We ran HISS on AlPtPd₂ (space group C2/m) and found that its mean atomic volume is 14.5 Å³/atom.
We ran r2SCAN+rVV10 on Ni3PtO8 (space group P-3m1) and found that its mean atomic volume is 10.1 Å³/atom.
We ran MACE-MPA-0 (machine-learned potential) on LaPt₃Al₂ (space group Cmcm) and found that its mean atomic volume is 19.3 Å³/atom.
When Ga₄AlBN₄BiSb (space group Cm) is calculated with PBEsol, the mean atomic volume is 14.7 Å³/atom.
We ran MACE-MPA-0 (machine-learned potential) on La₃AuAg₃ (space group Imm2) and found that its mean atomic volume is 27.2 Å³/atom.
When ordered Al₀.₅In₀.₂₅Ga₀.₂₅Se₀.₅S₀.₅ (space group Cm) is calculated with SCAN+rVV10, the mean atomic volume is 24.3 Å³/atom.
We ran r2SCAN on V₃Ru₂Fe₂ (space group R3̄m) (remark: doubtful) and found that its mean atomic volume is 13.0 Å³/atom.
We ran r2SCAN on CaBi (space group P6₃/mmc) and found that its mean atomic volume is 34.8 Å³/atom.